Calculations on the surface reaction SiHBr3(a) → SiHBr2(a) + Br(a) on the Si termination of TiSi(210) (unit cell axes b < c < a) with rev-vdW-DF2 (remark: this method missed its lab check; it probably has a faster way to split) yield an activation energy from the adsorbed reactant of 0.13 eV and a transition-state level on the energy profile, with the gas-phase reactant as zero of -1.67 eV.
With PBEsol, we obtain for polar orthorhombic (Pca21) Hf0.5Zr0.5O2 with Ti on 12.5% of the cation sites ((111) film at 0% biaxial strain, one quasi-random Hf14Zr14Ti4O64 cell, single domain, axis 1 the long one and 3 along the polarization as counted from fluorite) (remark: not checked against measurements) a clamped-film piezoelectric coefficient d33,f along the film normal of -3.52 pm/V.
Calculations on Fe hopping between interstitial positions in 4H-silicon carbide (No. 186) (path: the lowest for long-range travel within one plane, charge 0) with HSE06 (remark: a rival form or path lies close; not checked against measurements) yield a migration volume ΔVm = ∂Em/∂P of 5.2 Å3.
With r2SCAN+rVV10//rev-vdW-DF2, we obtain for Ta–ligand bond scission in Ta(CH3C(CH2)CH3)Br4* giving TaBr4* + CH3C(CH2)CH3* over Al-terminated Al3Ta(110) (remark: this method puts whole depositions too far uphill) an energy change of the surface reaction, each species adsorbed on its own of -0.84 eV.
With HISS, we obtain for an O2_i molecule in a-In-Ga-Zn-O at an In:Ga:Zn atomic ratio of 2:1:1 (at a site beside a void where it rests at charge 0 as a triplet O2 molecule, with O bonded to In at 2.54 Å, In at 2.57 Å, and O bonded to no metal, Fermi level at the conduction band minimum, against O2 gas) (remark: a learned potential made the glass; not checked against measurements, and a related check on crystals missed; without dispersion; one site in one model) an E_form, charge state 0 of 1.58 eV and an E_form, charge state -1 of 0.25 eV.
Calculations on the gas-phase electron-impact dissociative ionization e + GeOF → GeO⁺ + F + 2e with r2SCAN-D4//ωB97X-D3(BJ) (remark: not checked against measurements) yield a reaction threshold energy from thermochemistry at 0 K of 13.73 eV.
Calculations on Pca2₁ Hf0.75Zr0.25O2 with 12.5% Al on cation sites, compensated by vacancies on 3.12% of O sites (stress-free, one quasi-random Hf21Zr7Al4O62 cell, single domain, axis 1 the long one and 3 along the polarization as counted from fluorite) with PBEsol (remark: not checked against measurements; uncertain, as one strain is very soft) yield a piezoelectric tensor component d33 of -5.4 pm/V, a piezoelectric tensor component d31 of -6.5 pm/V, a piezoelectric tensor component d32 of -0.9 pm/V, a piezoelectric tensor component d15 of -4.3 pm/V and a piezoelectric tensor component d24 of 7.2 pm/V.
With r2SCAN, we obtain for a substitutional nitrogen impurity (N_O) in low-density (5.53 g cm⁻³) amorphous InGaZnO4 (mean over sites) (remark: a learned potential made the glass; not checked against measurements, and a related check on crystals missed) a (+1/−1) defect level above the top of the valence band of 0.66 eV.
With DD-RSH-CAM, we obtain for a Ni-on-Ga substitution in monoclinic gallium oxide (on the 4i site with 6 O neighbours at a mean 2.00 Å) (remark: this method missed its lab check on levels) a zero-phonon line for electron capture in charge state 0 of 3.22 eV, an E_rel (e⁻ capture at q = 0) of 0.95 eV, an average phonon energy for electron capture in charge state 0 of 79 meV, a lower limit of the Huang-Rhys parameter for electron capture at q = 0 of 12.1, a classical electron capture barrier ΔEb (initial charge 0) of 1.35 eV and a PL band maximum ħω_max for radiative capture of a CBM electron in charge state 0 of 2.27 eV.
With ωB97M-V//ωB97X-D3(BJ), we obtain for the gas-phase DEA channel CuCl(CO) + e⁻ → CuCl⁻ + CO (remark: not checked against measurements) a reaction threshold energy from thermochemistry at 0 K of 0.32 eV.
Calculations on the reaction [C4H10O3P]H* + MoCl5 → [C4H10O3P]MoCl4* + HCl at a full inhibitor layer of butylphosphonic acid (bound by BuPO3H2 + OH* → PC4H10O3* + H2O; 4.5 per nm²), less one molecule per cell, on hydroxylated m-ZrO2(-111) slab carrying 4.5 bridging OH per nm² (1.33 nm² cell) with optB88-vdW//r2SCAN+rVV10 (remark: not checked against measurements; a chelated product may be lower; the reference layer relaxed to a lower form; the separated products may be too high) yield a ΔE, separated reactants → separated products of -0.22 eV.
With HSE06, we obtain for interstitial Al in WO3 (P21/c) (with the pure elements as reservoirs) (remark: a lower state may be missing; not checked against measurements) a defect formation energy at mid-gap of -6.53 eV, an energetically most favorable charge state, Fermi level halfway between VBM and CBM of 3 e, a formation energy in the +3 charge state with the Fermi level at the valence band maximum of -11.18 eV and a formation energy in the +2 charge state with the Fermi level at the valence band maximum of -8.22 eV.
Calculations on gaseous HfCpH (name: (cyclopentadienyl)hydridohafnium) with binary-encounter-Bethe (BEB) theory on Hartree-Fock orbitals with an ωB97M-V threshold (remark: not checked against measurements; Hartree-Fock's electronic state may differ from DFT's; a ground state's spin is unsure; spin-contaminated; a structure keeps a stray imaginary mode) yield a σ_max (total electron-impact ionization) of 16.8 Å² and an electron energy at the peak of the ionisation cross section of 65 eV.
With RPBE on r2SCAN geometries, we obtain for Ta vacancy in amorphous TaB2 (mean over sites) (remark: not checked against measurements; a learned potential made the glass; sites were chosen for an easy hop of the host's atom) a migration barrier for a neighbouring Ta atom jumping into the vacancy of 1.83 eV.
With PBE0-D3(BJ), we obtain for the gas-phase reaction CoCp(C2Me2)(CO) → CoCp(C2Me2) + CO (C2Me2: 2-butyne) a Co-C bond distance to the departing ligand in the reactant complex of 1.717 Å, a cumulative Wiberg-Mayer bond order of the leaving ligand to the remaining fragment of 0.99, a compliance-based force constant of the bond that breaks of 333 N/m, a Bader charge of the leaving ligand in the reactant of -0.20 e and an electronic dissociation energy to unrelaxed fragments of 148 kJ mol⁻¹.
Calculations on Mo(100) with one Mo atom 1.4 Å below the surface replaced by C (C relaxes off the site) with rev-vdW-DF2 (remark: metastable, as a structure with a displaced host atom lies lower) yield a C height above the topmost atoms of the clean surface of 0.30 Å, an off-center displacement of C of 1.74 Å, a nearest C–Mo separation of 2.06 Å, a Bader effective charge of C of -1.21 e and a largest shift in a host atom's position of 0.44 Å.
Calculations on an isolated pair of neutral Al and As atoms (lowest electronic state found, classical scattering by the repulsive part of the potential, by centre-of-mass energy) with scalar-relativistic Hartree-Fock (remark: not checked against measurements) yield a MTCS at 100 eV of 3.22 Å², a MTCS at 300 eV of 1.84 Å², a MTCS at 1000 eV of 0.930 Å² and a MTCS at 3000 eV of 0.426 Å².
With r2SCAN, we obtain for a Zn atom (bonded to 5 O; 2.63 Å from the defect) at interstitial H (charge +1; as a hydroxyl; nearest metals Zn at 2.6 Å, Zn at 2.6 Å, In at 2.6 Å, Zn at 2.8 Å and Zn at 2.8 Å) in non-crystalline In–Ga–Zn oxide with [In]:[Ga]:[Zn] = 5:1:6 (remark: not checked against measurements; a learned potential made the glass; includes a lasting rearrangement of the glass; without the cell's charged background, about 0.2 eV higher per unit of positive charge; with the core hole its sign may differ) a ΔEB(Zn 1s, initial state) with respect to the pristine-film Zn average of -0.01 eV and an initial-state Zn 1s core-level binding energy shift relative to the same atom in the defect-free structure of 0.07 eV.
Calculations on the gas-phase silylation reaction TaBr5 + SiH4 → Ta(SiH3)Br4 + HBr with r2SCAN-D4//ωB97X-D3(BJ) (remark: not checked against measurements) yield a ΔH of reaction at 298 K of 120.1 kJ mol⁻¹.
Calculations on H in an interstitial position in α-quartz silica (No. 154) (charge 0, spin 1/2, about C2 symmetry, nucleus: O with 2 Si at 1.61 Å, 2.36 Å from the atom with the most spin, mean of 2 alike) with HSE06 (remark: this charge is never the stable one) yield a ¹⁷O A-tensor eigenvalue of smallest magnitude of -11.1 MHz, a ¹⁷O A-tensor eigenvalue of intermediate magnitude of -11.2 MHz, a ¹⁷O HFC principal value Aii (greatest in magnitude) of -23.9 MHz and a core correction A1c to the ¹⁷O Fermi-contact hyperfine coupling of 2.96 MHz.
With r2SCAN, we obtain for Cl in fcc Rh at the Σ = 11 symmetric tilt boundary, GB plane (113), rotation axis [1-10] (most stable interstitial site, one solute atom per 0.84 nm²) (remark: this method missed its lab check) a solute binding energy relative to a substitutional site in bulk Rh, negative if bound of 0.92 eV.
Calculations on N on O's site in amorphous In-Ga oxide (In:Ga = 1:1) (charge 0, with N bonded to Ga at 1.89 Å, In at 2.13 Å, In at 2.13 Å) with r2SCAN (remark: a learned potential made the glass) yield a Bader partial charge on that nitrogen of -1.11 e.
With rev-vdW-DF2//r2SCAN+rVV10, we obtain for NEt3 adsorbed on β-Si3N4(0001) with 6.0 F and 6.0 NH per nm² (coverage 0.67 per nm², intact) (remark: not checked against measurements) an adsorption energy, negative when adsorption is favourable of -0.52 eV.
Calculations on H on O's site in HfZrO4 (P21) (an ordered alloy, on the 2a site with 2 Zr + 1 Hf + 1 O neighbours at a mean 2.21 Å, in the growth that favours it most, with chemical potentials relative to the elements of -0.71 eV for H and -5.38 eV for O) with r2SCAN with HSE06 band edges (remark: not checked against measurements) yield a formation energy in the +1 charge state with the Fermi level at the valence band maximum of -3.49 eV, a formation energy in the 0 charge state with the Fermi level at the valence band maximum of 1.34 eV, a formation energy in the -1 charge state with the Fermi level at the valence band maximum of 6.18 eV and a defect formation energy at mid-gap of -0.64 eV.